## MoTlCl₄ (C2/m)
r²SCAN+rVV10 results
maximum magnetic moment on an individual atom: 1.91 μB
spontaneous magnetization: 0.00 T
energy of the lowest non-ferromagnetic order relative to the ferromagnetic state: -90 meV per magnetic atom

## YbEuLi₂Sb₂ (Pmn2₁)
r2SCAN meta-GGA results
maximum magnetic moment on an individual atom: 6.90 μB
spontaneous magnetization: 0.55 T
magnitude of the spin polarization at the Fermi level: 95 %
energy of the lowest non-ferromagnetic order relative to the ferromagnetic state: 6 meV per magnetic atom

## Co₂Cs₂Te₂Cl (I4/mmm)
r²SCAN+rVV10 results
remark: the magnetic order is undecided
maximum magnetic moment on an individual atom: 2.09 μB
spontaneous magnetization: 0.26 T
magnitude of the spin polarization at the Fermi level: 4 %
energy of the lowest non-ferromagnetic order relative to the ferromagnetic state: 0.0 meV per magnetic atom

## CrLi₃H₅ (Cm)
r2SCAN meta-GGA results
maximum magnetic moment on an individual atom: 2.54 μB
spontaneous magnetization: 0.00 T
magnitude of the spin polarization at the Fermi level: 0.0 %
energy of the lowest non-ferromagnetic order relative to the ferromagnetic state: -26 meV per magnetic atom

## Pt₂NaIO₈ (C2/m)
r2SCAN meta-GGA results
maximum magnetic moment on an individual atom: 0.10 μB
spontaneous magnetization: 0.03 T
magnitude of the spin polarization at the Fermi level: 34 %
energy of the lowest non-ferromagnetic order relative to the ferromagnetic state: 3 meV per magnetic atom

## Pd₂GdSi (Pnma)
DFT (PBE) results
maximum magnetic moment on an individual atom: 6.96 μB
spontaneous magnetization: 1.14 T
magnitude of the spin polarization at the Fermi level: 9 %
energy of the lowest non-ferromagnetic order relative to the ferromagnetic state: 0.0 meV per magnetic atom

## Ga₃Mn (Pm3̄m)
r2SCAN meta-GGA results
maximum magnetic moment on an individual atom: 3.87 μB
spontaneous magnetization: 0.70 T
magnitude of the spin polarization at the Fermi level: 7 %
energy of the lowest non-ferromagnetic order relative to the ferromagnetic state: 15.3 meV per magnetic atom

## RuCu₃Pb₄O₁₂ (R3)
r2SCAN meta-GGA results
maximum magnetic moment on an individual atom: 1.27 μB
spontaneous magnetization: 0.01 T
magnitude of the spin polarization at the Fermi level: 26 %